First-principles data

Formula	Space group	System	Functional	Remark	Result
GeSi2N4	P21/m	+2% biaxial strain in the (001) plane, other dimensions held	DFT-PBEsol	-	hole mass (harmonic mean over directions) 1.093 m_e
CoNiCu₂	Imm2	-	DFT-PBE	doubtful: it includes the strain energy of another functional's geometry	formation energy 0.1 eV/atom
HfSe₂	P4₂/nmc	-	DFT-r2SCAN	-	volume 24 Å³/atom
ZnHgS₂	P-4m2	-0.75% uniaxial deformation along [100]	SevenNet-0 (machine-learned potential)	-	lowest optical phonon at the zone centre (negative if imaginary) 51.58 cm⁻¹
TaV3O8	Cmmm	+0.8% biaxial strain in the (100) plane	DFT-PBE	-	magnetic moment 0.3 μB/atom
HfZrO₄	Cmmm	at a pressure of 12 GPa	SevenNet-0+D3(BJ) (machine-learned potential)	-	volume 12 Å³/atom
Sn₂Al	I4/mmm	-1.5% uniaxial deformation along [110]	DFT-PBE	-	lattice constant a 3.423 Å; lattice constant c 12.59 Å; density 5.961 g/cm³; mean distance to the nearest neighbour 3.026 Å; shortest distance from Sn to its first shell of neighbours 3.026 Å; longest distance from Sn to its first shell of neighbours 3.114 Å
MgSnO₂	P3m1	in the MgZnO₂ lattice	DFT (LDA)	-	density of states within about 0.2 eV of the Fermi level 0.122 states/eV per atom
SrCa₃V₂O₉	P-3m1	-	PBE+U	-	largest spin moment on one atom 0.000 μB
SnO	-	sheet, +4.8% uniaxial strain along a shortest lattice vector, other dimensions held	DFT-r2SCAN	doubtful	hole mass (harmonic mean over directions) 3.528 m_e
CsS2O6	R-3m	-	DFT (LDA)	-	electron effective mass 0.26 m_e
L11 PdPt	R-3m	+3% shear strain between [11-20] and [0001]	vdW-DF-C09	-	density of states within about 0.2 eV of the Fermi level 1.749 states/eV per atom; mean Fermi velocity 3.574 10⁵ m/s